* K2Ca3Si3O10 in P-1: DFT-r2SCAN distance to the convex hull 0.0 meV atom⁻¹, cohesive energy of the solid 5.86 eV/atom, mass density 3.00 g/cm3